Simulation summary

When the reaction O(surface) + 2 HCl(g) → 2 Cl(surface) + H2O(g) on initially clean bixbyite Y<sub>2</sub>O<sub>3</sub>(111) with 3.1 O atoms per nm² each replaced by 2 Cl (1.94 nm² slab cell) is calculated with r2SCAN+rVV10 (remark: not checked against measurements; a rebuilt layer, which a real surface needn't reach), the mean reaction energy (from zero up to this coverage) is -3.27 eV and the mean reaction energy (from 1.5 per nm² up to this coverage) is -2.73 eV.
We ran LC-ωPBE-D3(BJ)/SMD//B3LYP-D4 on the aqueous cleavage of the Ge-O bond of Ge(OH)3-OGe(OH)3 (a cluster model of GeO2) by acid hydrolysis with H3O⁺ (3 further explicit waters, etchant at 1 mol/L, an alternative to the lowest path found, associative path) (remark: this method missed its lab check; probably too high, as the hydronium must stay beside the bond) and found that its Gibbs energy barrier at 25 °C (largest rise from the reactants or any minimum reached first) is 60.8 kJ/mol.
When a Si dangling bond (backed by two Si and one O) near the interface of HfO2 on Si(001) (0.4 Å into the Si from interface 1, the upper (001) face of Si against HfO2, total charge 0, reaction: Si• + H2O → Si-OH + H) is calculated with DFT-HSE06 (remark: one path at one site in one model; the released atom ends up bonded, not free; an end point may not be fully relaxed; not checked against measurements), the energy of the final state relative to the neutral dangling bond alone and H2O in the gas is -0.42 eV.
We ran detailed balance with unit sticking on optB88-vdW//rev-vdW-DF2 on adsorbed SiHF<sub>3</sub> on Si/Ti-terminated Ti<sub>5</sub>Si<sub>3</sub>(0001) (remark: the same calculation in rev-vdW-DF2 missed its lab check on binding energies; the program warned about an electronic state) and found that its log10 of the desorption rate constant in s⁻¹ (200 °C) is -2.2, its log10 of the desorption rate constant in s⁻¹ (300 °C) is 1.1 and its log10 of the desorption rate constant in s⁻¹ (400 °C) is 3.4.
We ran DFT-HSE06 on H<sub>i</sub>–Al<sub>Hf</sub> in monoclinic hafnia [P2<sub>1</sub>/c] (charge -1, spin 1/2, about C1 symmetry, nucleus: Hf with 7 O at 2.07 to 2.23 Å, 3.26 Å from the atom with the most spin) (remark: this charge is never the stable one) and found that its net spin on the atom (in its Voronoi cell) is 0.143 electrons, its net s spin on the atom (in its PAW sphere) is 0.001 electrons, its net p spin on the atom (in its PAW sphere) is 0.002 electrons and its net d spin on the atom (in its PAW sphere) is 0.119 electrons.
When the gas-phase reaction CHCl3 → CCl3 + H is calculated with PBE0-D3(BJ), the bond dissociation enthalpy at 298 K is 369.3 kJ/mol and the reaction entropy at 298 K and 1 bar is 121 J/(mol K).
When the gas-phase dissociation SiBr(OMe) → Si(OMe) + Br is calculated with PBE0-D3(BJ)//ωB97X-D3(BJ) (remark: not checked against measurements), the bond dissociation energy at 0 K is 3.94 eV.
We ran DFT-r2SCAN on the aluminum adatom on the mixed aluminum–copper-terminated (100) face of CuAl in the C2/m structure (ideally cleaved surface, lowest-energy termination, cell angle β = 125°) (remark: this method missed its lab check on pure metals' adatoms; this ideal face wouldn't be stable in equilibrium) and found that its migration barrier (along [0-10]) is 0.31 eV and its activation energy of diffusion, formation plus migration (along [0-10], stoichiometric crystal at 300 °C) is 0.71 eV.
We ran DFT-r2SCAN on an O atom (bonded to 3 In; 2.04 Å from the defect) at interstitial H (charge +1; as a hydroxyl; nearest metals In at 2.5 Å, In at 2.6 Å, In at 2.9 Å, In at 3.1 Å and In at 3.3 Å) in amorphous In2O3 (remark: such values missed their lab check; a learned potential made the glass; the structure isn't a minimum in HSE06; the sign means little, as η is near 1) and found that its quadrupole coupling C_Q of ¹⁷O is 4.75 MHz and its field-gradient asymmetry η is 0.94.
We ran DFT-HSE06 on an O vacancy near the interface of amorphous Al2O3 on amorphous InGaZnO4 (1.6 Å into the amorphous InGaZnO4 from interface 2, at a site bonded to 2 In + 2 Zn) (remark: one site in one model; one charge is only metastable; the glass itself may hold the carrier; includes a wider rearrangement of the stack; not converged with the cell's size; a lower structure may be missing; this method missed its lab check; includes rebonding) and found that its mass-weighted displacement ΔQ between the charge states (+2/0) is 22.9 amu^½ Å.
We ran DFT-r2SCAN on As_Mo at the unstable stacking fault along the 1/2[11-1] slip path on (112) in molybdenum (Mo) [Im-3m] and found that its Bader charge of As (on the site nearest the fault plane) is -0.87 e, its distance from As to its nearest atom (on the site nearest the fault plane) is 2.648 Å, its Bader charge of As (far from the fault) is -0.85 e, its distance from As to its nearest atom (far from the fault) is 2.742 Å and its relaxation volume (far from the fault) is -1.5 Å³.
We ran optB88-vdW//rev-vdW-DF2 on adsorbed H<sub>2</sub> + adsorbed F → adsorbed HF + adsorbed H over Rh(111) (remark: not checked against measurements) and found that its reaction energy (each species adsorbed separately) is -0.33 eV.